formula; space group; case; theory; remark; workfunction [eV]; measured
ordered NbS1.5Te0.5; Pmn21, no. 31; free-standing 2D crystal, 2-layer-thick film; PBEsol; doubtful; 5.8; -
half-Heusler MnNiAs(110); -; 10.0 Å thick layer; PBEsol; -; 4.5; -
La2Ni2Ga3Al(100); Cmmm, no. 65; 6.4 Å thick layer; PBE; -; 3.6; -
WC-type WN(11-20); -; 7.1 Å thick layer; PBEsol; -; 4.6; WN (phase not stated): work function 5 eV (capacitor top electrode material)